crystal, space group, system, theory, remark, result
monoclinic ZrO2, P21/c, "Mg on Zr's site next to Ta on Zr's site, charge 0, spin 1/2, about C1 symmetry, nucleus: Zr with 7 O at 2.03 to 2.27 Å, 2.2 Å from the atom with the most spin", HSE06, this charge is never the stable one; the isotropic part lacks core polarization, "b(⁹¹Zr) (axial hf coupling, A∥ = a + 2b) 0.65 MHz"
excess Co atom dissolved in P-doped SiO2 glass with P:Si of 1:8, -, "charge +1, Fermi level at the gap centre, ⟨lowest-energy site⟩ averaged over the simulation cells", r2SCAN+rVV10 on r2SCAN geometries, not checked against measurements; the glass is a bond-switching model, solution energy relative to bulk Co 1.96 eV; E_sol (ref. free Co atom) -2.94 eV
Si3Ge (P-4m2) with Tl on 1.04% of the Si sites (3.8×10²⁰ cm⁻³), -, "ordered alloy, periodic array of neutral dopants, site beside 2 Si and 2 Ge, at the undoped r2SCAN lattice, a competing form, moved to the site beside 4 Si, site symmetry -42m", r²SCAN, not checked against measurements, energy relative to the favoured configuration with site symmetry mm2 0.16 eV; interatomic distance from Tl averaged over its first nearest neighbors (1NN) 2.532 Å; Tl off-centering distance 0.00 Å
SiHCl3 adsorbed on Si-terminated NbSi2(10-12) precovered with 13.7 Si per nm², -, 1.53 nm² cell, optB88-vdW//rev-vdW-DF2, the same calculation in rev-vdW-DF2 missed its lab check on clean surfaces; the layer has a lower arrangement that the search missed, adsorption energy E_ads (negative = bound) -0.60 eV
amorphous SiO₂ with 4.1 F atoms/nm², -, "surface O atom (bonded to Si, and to Mo of the adsorbate; 0.4 Å below the adsorbate-free surface's top heavy atom) beside reacted Mo(NMe2)4 (inserted into a surface Si-O bond), adsorbed at an areal density of 0.69/nm²", r2SCAN on r2SCAN+rVV10 geometries, "one small patch, and a learned potential made the glass; the surface is metastable, as it has a lower form; other products may be lower", "Bader atomic charge q(O) in the electronic ground state -1.51 e; Q_Bader of O (final state, incl. core-hole charge) -0.86 e"
aqueous Si-Ge scission with F⁻ as the etching species (Si(GeH₃)(OH)₂-GeH₃ cluster for SiGe), -, "plus 2 explicit H2O, etchant conc. 1 M, proceeding associatively", ωB97M-V/SMD//B3LYP-D4, this method missed its lab check, Eel(product complex) − Eel(separated reactants) -131.9 kJ mol⁻¹
gas-phase reaction Hf(CH3O)(MeCp)2(CH3) + Si(O)(OSiH3)2 → Hf(OSi(OSiH3)2(cyclo[C(CH3)CHCHCHCH]))(CH3O)(MeCp)(CH3), -, "second reactant: a molecular model of a silanone, which is an Si=O; surface modeled: silica", transition-state theory with Eckart tunneling on ωB97M-V//ωB97X-D3(BJ), not checked against measurements, "log10 per-collision reaction probability (HPL, 100 °C) -8.1; log10 per-collision reaction probability (HPL, 200 °C) -7.8; log10 per-collision reaction probability (HPL, 300 °C) -7.5; log10 per-collision reaction probability (HPL, 400 °C) -7.4"
a-InGaO (In:Ga = 1:5), -, "In atom (bonded to 6 O; 3.76 Å from the defect) at interstitial H (charge +1; as a hydroxyl; nearest metals Ga at 2.3 Å, Ga at 2.5 Å, In at 2.5 Å, Ga at 2.6 Å and Ga at 3.0 Å)", HSE06 on r2SCAN geometries, "such values missed their lab check, which had only other elements; a learned potential made the glass", C_Q(¹¹⁵In) 174 MHz
the reactant complex of the gas-phase abstraction Zr(N(CH3)2)4 + OH → Zr(CH3NCH2)(N(CH3)2)3 + H2O, -, doublet, PW6B95-D3(BJ)//ωB97X-D3(BJ), not checked against measurements, relative enthalpy ΔH at 298 K (isolated reactants taken as zero) -237.5 kJ mol⁻¹
β-Si3N4(0001) with 6.0 NH2 and 6.0 NH per nm², -, "etch step (*N)2SiF2 + CHF3(g) → (*N)SiF3 + *N(CHF2) (CHF3 breaking the Si-N back bond; once the site has reacted with 1 HF; the site also has a dative bond to *NH2), 1.50 nm² cell", r2SCAN+rVV10, -, Si-F distance at the transition state (a bond that the reaction forms) 1.78 Å; N-C distance at the transition state (a bond that the reaction forms) 2.50 Å; scissile F–C bond length in the transition structure 2.27 Å; scissile Si–N bond length in the transition structure 1.95 Å
Ti5Si3, "P63/mcm, #193", "K dopant on a Ti site, lowest-energy inequivalent site, rich limits bounded by the elemental phases or spontaneous vacancy formation, competing compounds not considered", r²SCAN, not checked against measurements, "K impurity formation energy in the Ti-rich limit, referenced to bulk K 5.35 eV; K impurity formation energy in the Si-rich limit, referenced to bulk K 4.05 eV"
amorphous In-Ga-Zn-O (In:Ga:Zn = 5:1:6), -, "O atom (bonded to 3 In; to 4 In without the defect; 3.64 Å from the defect) at an O vacancy (charge 0; the missing O was bonded to 3 In; nearest metals In at 1.5 Å, In at 2.2 Å, In at 2.6 Å, In at 3.5 Å and Zn at 3.5 Å)", r²SCAN, such values missed their lab check; a learned potential made the glass; includes a lasting rearrangement of the glass, ¹⁷O quadrupole coupling constant (C_Q) 5.10 MHz; η (EFG) 0.38
rutile TiO₂, -, "Cr-on-Ti substitution (Cr_{Ti}), total magnetic moment 1 μB for q = +1 and 2 μB for q = 0", r²SCAN, depends on the cell's size; the host also self-traps holes; such energies were too low in their lab check, vertical absorption energy for exciting a valence band electron to the defect at charge +1 1.41 eV
Mn substituting for Ti at the (131) twin boundary in C54 TiSi2, -, "substituting on the most compressed Ti site, one solute atom per 0.73 nm², with a the shortest axis and c the longest", r²SCAN, not checked against measurements, "solute binding energy relative to a substitutional site in bulk TiSi₂, negative if bound 0.19 eV"
gaseous Cr(OAc)3, -, name: tris(acetato)chromium, binary-encounter-Bethe (BEB) theory on G0W0 levels//ωB97X-D3(BJ), not checked against measurements, total electron-impact ionization cross section at 12 eV 0.319 Å²; total electron-impact ionization cross section at 15 eV 2.16 Å²; total electron-impact ionization cross section at 20 eV 7.25 Å²; total electron-impact ionization cross section at 30 eV 15.6 Å²; total electron-impact ionization cross section at 50 eV 23.7 Å²; total electron-impact ionization cross section at 70 eV 26.3 Å²
"2×1-reconstructed Si₀.₅Ge₀.₅(100) with one H on each dimer atom, modified by H-to-Cl replacement at 3.3 per nm²", -, "recoil ejection of SiCl from the surface, SiCl launched as a whole along the outward normal, its Si having 3 bonds to surface Ge and lying 1.93 Å below the outermost atom, 1.22 nm² surface cell, T = 0 K", r2SCAN molecular dynamics, not checked against measurements; the threshold for a recoil of one of its atoms alone could be quite different, critical recoil energy 7.84 eV; recoil-threshold to frozen-atom-removal energy ratio 1.34
alpha-GaN, -, "Mg-F pair (Mg_{Ga}–F_{N}), charge -1, atom: N with 3 Ga at 1.88 to 1.92 Å and 1 Mg at 2.02 Å, 2.0 Å from the defect", r²SCAN, -, ground-state q_Bader(N) -1.71 e; change in N Bader charge relative to the perfect crystal -0.10 e
hydrogenated amorphous silicon carbide (SiC:H) with 42% H (modelled as Si40C44H60), -, "reaction Si-H + HBr → Si-Br + H2 of one molecule with one Si-H bond, at one 1.48 Å bond picked as typical, with the attacked Si bonded to 1 H and 3 C, and the leaving H to 1 Si", r2SCAN on r2SCAN+rVV10 geometries, not checked against measurements; the glass is a bond-switching model, ΔE(free molecule + empty glass → pre-reaction complex) 0.87 eV
reaction ScCp3* → ScCp2* + (Cp)* on Al/Sc-terminated Al3Sc(111) precovered with 6.9 CH3 per nm², -, cell cross-section 2.03 nm^2, harmonic transition-state theory on rev-vdW-DF2, "this method missed its lab check on clean surfaces' barriers; the surface itself rearranges; the layer rearranges into a higher form than its reference, and a lower one may exist; any barrier to entering the layer is left out; only an estimate, as no saddle converged; may be too fast, as any rise to the separated fragments isn't counted", "common logarithm of the reaction probability per surface collision from the gas phase at 300 °C, layer blocking not included -7.5"
Ni₂Al₃, P3̄m1, "In diffusion by exchange with a vacancy, Al-site species + V_Al pair, chemical-potential range cut off by elemental precipitation or spontaneous vacancies, stability against other compounds not imposed", RPBE on r2SCAN geometries, the same calculation in r2SCAN missed its lab check; an upper bound; diffusion in real samples may be far faster, diffusion activation energy at the equilibrium vacancy concentration under Ni-rich conditions 2.41 eV; diffusion activation energy at the equilibrium vacancy concentration under Al-rich conditions 3.40 eV
alpha-Al₂O₃, -, "N-Ga pair (N_{O}–Ga_{Al}), charge +3, atom: N with 2 O at 1.49 to 1.51 Å and 3 Al at 2.09 to 2.28 Å, part of the defect", PBEsol ΔSCF on r2SCAN geometries, such values missed their lab check, N 1s binding energy minus that of nitrogen substituting for oxygen in charge state -1 8.45 eV
reaction Ni(CH2CHCH2)(Cp)* → Ni(cyclo[CCHCHCHCH])(CH2CHCH2)* + H* on Al/Ni-terminated NiAl(110) precovered with 0.6 Ni(Cp) per nm², -, cell cross-section 1.64 nm^2, r2SCAN+rVV10//rev-vdW-DF2, "the same calculation in rev-vdW-DF2 missed its lab check on clean surfaces' barriers; an adsorbate's ring lies on the surface, and has nearly left its metal; DFT didn't follow the whole path", reverse activation barrier from the separately adsorbed products 1.81 eV
ordered Hf₀.₅Zr₀.₅O₂, Pc, "H-Ga pair (Hᵢ–Ga_{Hf}), polar orthorhombic phase, Hf and Zr in alternate (001) planes, charge +1, spin 1/2, about C1 symmetry, nucleus: Zr with 7 O at 2.04 to 2.28 Å, 2.14 Å from the atom with the most spin", PBEsol on HSE06 geometries, "a lower, rearranged state exists", spin density integrated over the atom's Voronoi cell -0.006 electrons
one He atom on free-standing monolayer 1H-MoS2 with a vacancy of one Mo and three of its S neighbours (cut from the upper face), -, -, HSE06-D3(BJ) on r2SCAN+rVV10 geometries, "r2SCAN+rVV10 missed its lab check on the few such cases measured; the defect has reconstructed, with an atom moved to another site", "adsorption energy in the physisorption well on the upper side, negative if bound -0.042 eV"